Simulation summary

LaIrPtP2 (P4/nmm) by r2SCAN meta-GGA => absorptive part of the interband relative permittivity at 0.5 eV 48, absorptive part of the interband relative permittivity at 0.75 eV 31, absorptive part of the interband relative permittivity at 1 eV 20, absorptive part of the interband relative permittivity at 1.25 eV 14, absorptive part of the interband relative permittivity at 1.5 eV 13, absorptive part of the interband relative permittivity at 2 eV 11
Mo<sub>3</sub>FeNiN (P2<sub>1</sub>3, No. 198) by r2SCAN meta-GGA => bulk modulus B<sub>0</sub> 270 GPa
LaAlTe<sub>3</sub> (C2/m, No. 12) by r2SCAN+rVV10 => n(Te 5p) per atom summed over filled states 4.5, tellurium 5p band centre (filled states only, valence band top at zero) -2.27 eV
WCrAl (P3m1, No. 156) by r2SCAN meta-GGA => solar absorptance of an opaque sample 42 %, light transmittance τ<sub>v</sub> of a 10 nm layer 13 %, width of the energy range where the principal components of Re ε differ in sign 0.00 eV, average imaginary part of the interband relative permittivity (800–2500 nm) 29
LiTaH<sub>4</sub> (P4/mmm, No. 123) by r2SCAN meta-GGA => lightness in the CIE L*a*b* color space 75, CIE a* -2, b* coordinate in CIELAB colour space 10, chroma (C*<sub>ab</sub>) 11
CsGaVF6 (P312) by r2SCAN+U => E<sub>form</sub> -3.01 eV atom⁻¹
CaLaCuGe (F-43m) by r2SCAN meta-GGA => lightness in the CIE L*a*b* color space 77, CIE a* -4, b* coordinate in CIELAB colour space -9, chroma (C*<sub>ab</sub>) 10
Nb2V4Ge3C3 (C2/c) by r2SCAN meta-GGA => mean Bader charge on niobium atoms 1.43 e, mean Bader charge on vanadium atoms 1.26 e, mean Bader charge on germanium atoms -0.82 e, mean Bader charge on carbon atoms -1.82 e